Computed values

Task: estimate the linear response in r²SCAN result for indium(I) sulfide (P-3m1).
Answer: dimensionless e-ph coupling constant 1.04

Task: estimate the linear response in r²SCAN result for Sc5AsSe4 (I4/m).
Answer: dimensionless e-ph coupling constant 0.53

Q: What does linear response in r²SCAN give for NiLaSi2 (Cmcm)?
A: The dimensionless e-ph coupling constant is 0.41.

Q: What does linear response in PBEsol give for NbNi5Cu2 (I4/mmm)?
A: The dimensionless e-ph coupling constant is 0.11.

Task: estimate the linear response in r²SCAN result for In6Ni4Ca (P-6m2) (spin-orbit: if heavy).
Answer: dimensionless e-ph coupling constant 0.21

Q: What does linear response in r²SCAN give for PdGe2 (Pnnm)?
A: The dimensionless e-ph coupling constant is 0.464.

Task: estimate the linear response in r²SCAN result for In2AuDy (I4/mmm).
Answer: dimensionless e-ph coupling constant 0.39

Task: estimate the linear response in r²SCAN result for Ti4AlN2 (Cmcm).
Answer: dimensionless e-ph coupling constant 0.35